First-principles data

Within GGA-PBEsol, GeSn2Si3N8 in Pm is found to have a S-wave velocity of the polycrystalline material of 3.658 km/s and a Debye temperature from elastic constants of 524.9 K.